{"compound": "As2 Mg1", "space_group": "I4_122, No. 98", "method": "DFT-r2SCAN", "average ħω_LO [meV]": 26}
{"compound": "Ag2 S6 Sc2 Ti1", "space_group": "P-31m, No. 162", "method": "DFT-r2SCAN", "average ħω_LO [meV]": 36}
{"compound": "Cu4 La4 O4 S3 Se1", "space_group": "P4mm, No. 99", "method": "DFT-r2SCAN", "average ħω_LO [meV]": 40}
{"compound": "Ba1 In2 O4", "space_group": "P2_1/m, No. 11", "method": "DFT-r2SCAN", "average ħω_LO [meV]": 55}
{"compound": "Ba4Ir3TaO12", "space_group": "R-3m", "method": "DFT-r2SCAN", "average ħω_LO [meV]": 48}
{"compound": "In1 K3 P2", "space_group": "Ibam, No. 72", "method": "r2SCAN+rVV10 and r2SCAN", "average ħω_LO [meV]": 25}